Calculated properties

InGaAl3As5 (Imm2) by PBEsol (remark: doubtful) → average high-frequency dielectric constant 11.54, directionally averaged long-wavelength refractive index 3.397
VAg (P4/nmm) by revTPSS → DOS within ~0.2 eV of EF 0.935 states/eV per atom
LuCo₄Au (F-43m, cubic) by PBEsol+DMFT → largest persistent d-electron local moment in the paramagnet 0.879 μB, largest instantaneous d-electron local moment 1.610 μB, m*/m_band 2.615
Al₄BiAsSb₂ (R3m, rhombohedral) by PET-OMAD-S (machine-learned potential) → atomic volume 28.1 Å3/atom
WO₃ (P2₁/c, monoclinic) by r²SCAN (remark: doubtful: two programs disagree under PBEsol) → mean nearest-neighbour distance 1.787 Å, shortest center-to-vertex distance in the O coordination polyhedron 1.752 Å
PbGeTeO6 (P312) by r²SCAN (remark: without LO-TO splitting) → highest optical phonon frequency at Γ 704 cm^-1
LiMoCl₆ (R-3, rhombohedral) by PET-OMat-S (machine-learned potential) → C44 6.97 GPa, isotropic Poisson ratio (VRH) 0.244, polycrystalline longitudinal elastic wave velocity vl 2.853 km s⁻¹, speed of sound (shear waves, polycrystal) 1.661 km s⁻¹, elastic Debye temperature θD 189.2 K
hexagonal Mg₃BN₃, uniaxially strained by +3% along [1-100], zero transverse strain by SCAN0 → calculated minimum vertical band gap 3.177 eV
V₂MoTe₆ (C2/m, monoclinic), uniaxially strained by -2.25% along [010], zero transverse strain by r²SCAN+D3(BJ) (remark: without LO-TO splitting) → highest optical phonon frequency at Γ 328 cm^-1
stannite-type Cu₂CdSiTe₄, ε_biax = +3% in the (110) plane by LDA → atomic volume 28.0 Å3/atom
Ca₂Ga₄Se₃S₅ (Pm, monoclinic) by DD-PBE0 → calculated Eg 3.52 eV
wurtzite GaN, under uniaxial strain of +2.4% in the [1-100] direction by PBEsol → wavenumber of the lowest-lying optical phonon at the Brillouin zone centre (negative if imaginary) 137.1 cm^-1, orientation-averaged phonon thermal conductivity at 300 K 194.4 W/m·K, 300 K lattice thermal conductivity (LTC) transverse to the c axis 194.5 W/m·K, c-axis phonon thermal conductivity κph at T = 300 K 194.1 W/m·K, average lattice thermal conductivity of the isotopically pure crystal at 300 K 261.5 W/m·K; vs measured: GaN (P63mc): thermal conductivity 220 W/(m K) (n-type), thermal conductivity 2 W/(cm K), or 200 W/(m K) (single crystal, 1e+18 carriers per cm³, in the basal plane, 298 K, n-type, laser flash); unstrained GaN (P63mc): thermal conductivity 200 W/(m K) (along c)
Be₂MgCdSe₄ (I-4, tetragonal) by HISS → conduction-band effective mass 0.24 mₑ
ZrRhPtIn (I-4m2) by PBEsol → C13 161.0 GPa, C33 279.0 GPa, C44 76.62 GPa, direction-averaged Drude plasma frequency 2.013 eV, c-axis Drude plasma frequency 2.680 eV, ρ0λ averaged over transport directions 53.40 10⁻¹⁶ Ω m²
SnPb₃S₃Se (Pmmm, orthorhombic) by WC → highest zone-center phonon frequency of the computed cell 203.6 cm^-1
MgPb₅ (P-62m, hexagonal) by PBEsol → wavenumber of the lowest-lying optical phonon at the Brillouin zone centre (negative if imaginary) 25.50 cm^-1
Sr₂Ca₄TeSe₅ (C2, monoclinic), +2.25% shear deformation between [100] and [010] by HSE06 → wavenumber of the lowest-lying optical phonon at the Brillouin zone centre (negative if imaginary) 82.03 cm^-1
BaLa2Se3 (P-3m1) by PET-OMat-S (machine-learned potential) → B0 53 GPa
Ge₂ZrTiO₈ (Cmm2, orthorhombic), keeping the Hf₂ZrTiO₈ lattice by GLLB-SC → calculated minimum vertical band gap 3.574 eV
Ta5W3 (Cmmm) by r²SCAN → atomic volume 17.1 Å3/atom
TaMnRh₂ (P4/mmm, tetragonal) by TASK → total magnetic moment per atom 0.91 μB per atom
Al₃PAs₂ (P6₃mc, hexagonal), under uniaxial strain of -2% in the [1-100] direction by sX-LDA → calculated Eg 1.69 eV
CsAgSn₂O₃ (C2, monoclinic) by MACE-MPA-0 (machine-learned potential) → B0 15 GPa
Pt₃Ag₂ (P-3m1, trigonal) by HSE06 → E_form -0.05 eV per atom